Formula	System	Functional	Remark	Result
thermal ALD of CuAl on Al/Cu-terminated η2-CuAl(001) (axes b < c < a) from [Cu(iPr-amd)]2, then Al(CH3)3	doses: 10 Pa for 2 s then 100 Pa for 10 s, with 5 s purges, iPr-amd: N,N'-diisopropylacetamidinate	a mean-field microkinetic model on optB88-vdW//rev-vdW-DF2 (worse than guessing on published processes)	this model missed its lab check; growth from the precursor alone may be false; the precursor already loosens a ligand as it lands; the model has no sink for the precursor's carbon, so any that stays limits growth; saturation is unsure, as dense layers rebuild the surface; no growth of CuAl; that may be false, as this functional puts deposition too far uphill	net Al deposition per ALD cycle at 100 °C 0.00 atoms/nm²; net Cu deposition per ALD cycle at 100 °C 0.00 atoms/nm²
AB-type thermal ALD of CoAl on Al/Co-terminated CoAl(110) (A = CoH(PF3)4, B = Al(CH3CH(CH2)CH3)3)	doses: 10 Pa for 2 s then 100 Pa for 10 s, with 5 s purges	a mean-field microkinetic model on optB88-vdW//rev-vdW-DF2 (worse than guessing on published processes)	this model missed its lab check; growth from the precursor alone may be false; no growth of CoAl, with solid AlF3 favoured; that may be false, as this functional puts deposition too far uphill	net Al deposition per ALD cycle at 200 °C 0.00 atoms/nm²; net Co deposition per ALD cycle at 200 °C 0.016 atoms/nm²
two-step thermal ALD cycle (ZrI4 / Al(CH3)3) depositing ZrAl3 on Al-terminated D0₂₃-ZrAl3(110)	doses: 10 Pa for 2 s then 100 Pa for 10 s, with 5 s purges	a mean-field microkinetic model on optB88-vdW//rev-vdW-DF2 (worse than guessing on published processes)	this model missed its lab check; saturation is unsure, as dense layers rebuild the surface; no growth of ZrAl3, with solid C favoured; that may be false, as this functional puts deposition too far uphill	net Al deposition per ALD cycle at 300 °C 0.00 atoms/nm²; net Zr deposition per ALD cycle at 300 °C 0.00 atoms/nm²
thermal ALD of Ni2Al3 on Al-terminated Ni2Al3(10-11) from Ni(dmap)2, then Al(CH3CH(CH2)CH3)3	doses: 10 Pa for 2 s then 100 Pa for 10 s, with 5 s purges, dmap: 1-dimethylamino-2-propoxide	a mean-field microkinetic model on optB88-vdW//rev-vdW-DF2 (worse than guessing on published processes)	this model missed its lab check; growth from the precursor alone may be false; the precursor already loosens a ligand as it lands; the model has no sink for the precursor's carbon, so any that stays limits growth; saturation is unsure, as dense layers rebuild the surface; no growth of Ni2Al3, with solid Al2O3 favoured; that may be false, as this functional puts deposition too far uphill; the co-reactant alone keeps depositing its own metal	net Al deposition per ALD cycle at 100 °C 0.00 atoms/nm²; net Ni deposition per ALD cycle at 100 °C 0.00 atoms/nm²
thermal ALD of CuAl2 on Al-terminated θ-CuAl2(001) from Cu(hfac)(vtms), then AlH(CH3)2	doses: 10 Pa for 2 s then 100 Pa for 10 s, with 5 s purges, hfac: hexafluoroacetylacetonate, vtms: vinyltrimethylsilane, SiC5H12	a mean-field microkinetic model on r²SCAN+rVV10//rev-vdW-DF2 (worse than guessing on published processes)	this model missed its lab check; the model has no sink for the precursor's carbon, so any that stays limits growth; saturation is unsure, as dense layers rebuild the surface; the cycles deposit an excess of the co-reactant's metal, off the film's composition, with solid Al2O3 favoured; the co-reactant alone keeps depositing its own metal; not yet steady	net Al deposition per ALD cycle at 400 °C 2.9e+06 atoms/nm²; net Cu deposition per ALD cycle at 400 °C 0.37 atoms/nm²
thermal ALD of NiAl on Al-terminated NiAl(100) from Ni(iPr-dad)2, then Al(CH3CH(CH2)CH3)3	doses: 10 Pa for 2 s then 100 Pa for 10 s, with 5 s purges, iPr-dad: 1,4-diisopropyl-1,4-diazabutadiene	a mean-field microkinetic model on rev-vdW-DF2 (worse than guessing on published processes)	this model missed its lab check; the model has no sink for the precursor's carbon, so any that stays limits growth; the cycles deposit an excess of the co-reactant's metal, with solid AlN favoured; the co-reactant alone keeps depositing its own metal; not yet steady	net Al deposition per ALD cycle at 300 °C 330 atoms/nm²; net Ni deposition per ALD cycle at 300 °C 0.00 atoms/nm²